Calculated properties

Within perturbation theory (r2SCAN), LaSb3S6 in P21/m is found to have an electronic permittivity, as AMSET was given it of 8.8.

Ag3CuIn4Te8 in P-4 was studied in perturbation theory (r2SCAN), where its electronic permittivity, as AMSET was given it equals 10.4.

Within perturbation theory (r2SCAN), gamma-Ca2SiO4 in Pnma, no. 62 is found to have an electronic permittivity, as AMSET was given it of 2.8.

Cu2InGaTeS3 in P1 was studied in perturbation theory (r2SCAN), where its electronic permittivity, as AMSET was given it equals 9.1.

Ga2NaCsH8 in R-3, no. 148 was studied in perturbation theory (r2SCAN), where its electronic permittivity, as AMSET was given it equals 2.6.

Be2CdTe3 in Cc, no. 9 was studied in perturbation theory (r2SCAN), where its electronic permittivity, as AMSET was given it equals 7.2.

ε-V4Ag2O11 was studied in perturbation theory (r2SCAN), where its electronic permittivity, as AMSET was given it equals 6.5.

OsSbTe in P21/c was studied in perturbation theory (r2SCAN), where its electronic permittivity, as AMSET was given it equals 17.3.

CuLa2CsSe4 in Cmcm, no. 63 was studied in perturbation theory (r2SCAN), where its electronic permittivity, as AMSET was given it equals 6.2.

Within perturbation theory (r2SCAN), SnSrI4 in C2/m, no. 12 is found to have an electronic permittivity, as AMSET was given it of 4.6.

Within perturbation theory (r2SCAN), RhTe6Br3 in R-3c is found to have an electronic permittivity, as AMSET was given it of 10.0.

SiBrCl2 in C2/m, no. 12 was studied in perturbation theory (r2SCAN), where its electronic permittivity, as AMSET was given it equals 2.7.

Within perturbation theory (r2SCAN), V2SrO6 in Pbcn, no. 60 is found to have an electronic permittivity, as AMSET was given it of 5.0.

Within perturbation theory (r2SCAN), RuSi2 in Cmce is found to have an electronic permittivity, as AMSET was given it of 17.9.

Al2Sr3O6 in C2/c, no. 15 (temperature: 900, bands: hse06, carriers: electrons, doping: 19) was studied in perturbation theory (r2SCAN), where its electronic permittivity, as AMSET was given it equals 3.2.

Pb2Ni2NbSc in R3m, no. 160 was studied in perturbation theory (r2SCAN), where its electronic permittivity, as AMSET was given it equals 22.9.

Within perturbation theory (r2SCAN), HgMg3Te4 in I-42m, no. 121 (temperature: 600, bands: hse06, carriers: electrons, doping: 19) is found to have an electronic permittivity, as AMSET was given it of 6.1.

trigonal Mg3Sb2 (temperature: 900, bands: hse06, carriers: holes, doping: 19) was studied in perturbation theory (r2SCAN), where its electronic permittivity, as AMSET was given it equals 11.3.

Within perturbation theory (r2SCAN), Ag2Ga2SeS3 in C2 is found to have an electronic permittivity, as AMSET was given it of 6.6.

Within perturbation theory (r2SCAN), CdAg2GeS4 in Pna21, no. 33 is found to have an electronic permittivity, as AMSET was given it of 6.3.

Within perturbation theory (r2SCAN), Zn2Si2AsP3 in C2 is found to have an electronic permittivity, as AMSET was given it of 9.8.

ThOTe in P4/nmm, no. 129 (temperature: 600, bands: hse06, carriers: holes, doping: 19) was studied in perturbation theory (r2SCAN), where its electronic permittivity, as AMSET was given it equals 9.8.

Within perturbation theory (r2SCAN), Ag2GaBS4 in I-4 is found to have an electronic permittivity, as AMSET was given it of 6.7.

Within perturbation theory (r2SCAN), Sb2OSe2 in C2/m, no. 12 is found to have an electronic permittivity, as AMSET was given it of 10.0.

Within perturbation theory (r2SCAN), ZnHgSeS in R3m, no. 160 is found to have an electronic permittivity, as AMSET was given it of 7.9.

Within perturbation theory (r2SCAN), half-Heusler RuTaSb is found to have an electronic permittivity, as AMSET was given it of 17.6.

BiScS3 in R3c was studied in perturbation theory (r2SCAN), where its electronic permittivity, as AMSET was given it equals 9.4.

Zn3BeS4 in R3m was studied in perturbation theory (r2SCAN), where its electronic permittivity, as AMSET was given it equals 5.3.

InSiTe3 in P-31m, no. 162 was studied in perturbation theory (r2SCAN), where its electronic permittivity, as AMSET was given it equals 11.0.

Within perturbation theory (r2SCAN), W7MoSe16 in P-6m2 is found to have an electronic permittivity, as AMSET was given it of 11.9.

YSb3Te6 in P21/m, no. 11 was studied in perturbation theory (r2SCAN), where its electronic permittivity, as AMSET was given it equals 18.3.

Within perturbation theory (r2SCAN), VLaN3 in P1, no. 1 is found to have an electronic permittivity, as AMSET was given it of 10.4.